Computed values

Q: What does PBEsol give for rhombohedral Ag1 Cu1 F6 (R-3, rhombohedral)?
A: The magnetic moment is 0.00 μB per atom.